Gd2Ti2O7 (gadolinium titanate) (C2/m, No. 12)
functional: EV93
net magnetic moment: 1.27 μB per atom

Na2SnMoN4 (I-4, No. 82)
functional: DFT (PBEsol)
remark: without LO-TO splitting
highest zone-center phonon frequency: 906 cm⁻¹